Calculated properties

crystal  system  method  remark  minimum principal strain of the electrode matched to the film (tensile positive) [%]  higher principal misfit strain in the electrode fitted to the film (+ tensile, − compressive) [%]
a shorted capacitor of wurtzite GaN (0001) between SrO-ended SrVO3(001) electrodes  8 cation planes thick, cubic perovskite SrVO3 strained to fit the film, abrupt single-domain model  r2SCAN+rVV10  not checked against measurements  -1.8  2.0
wurtzite Al0.86Sc0.14N(0001) film sandwiched between N-terminated TaN(111) electrodes under short-circuit conditions  8 cation layers, ordered alloy whose minority cations form zigzag chains, rocksalt TaN pseudomorphic to the film, single ferroelectric domain, abrupt junctions  r2SCAN+rVV10  not checked against measurements  2.0  2.3
short-circuited ZrB2(0001)/Ga0.67Sc0.33N(0001)/ZrB2(0001) capacitor with a wurtzite film and Zr-terminated electrodes  8 cation layers, ordered alloy with the minority cation in zigzag chains, AlB2-structure ZrB2 electrodes strained to the film's in-plane lattice, single domain  r2SCAN+rVV10  not checked against measurements  4.4  4.4
ferroelectric Pca2_1 Hf0.5Zr0.5O2(001) film sandwiched between N-terminated HfN(111) electrodes under short-circuit conditions  cation-ordered monodomain film of 8 cation layers, rocksalt HfN electrodes strained to the film lattice, sharp interfaces, P relative to cubic fluorite  r2SCAN+rVV10  not checked against measurements  -5.3  -5.1
short-circuited metal/insulator/metal stack of monoclinic P21/c ZrO2(001) with Ta-terminated TaN(111) contacts on both sides  8 cation planes thick, clamped to the polar phase's lattice, twofold axis a along the polar phase's long axis, rock-salt TaN strained to fit the film, abrupt single-domain model  r2SCAN+rVV10  not checked against measurements  -2.2  -1.9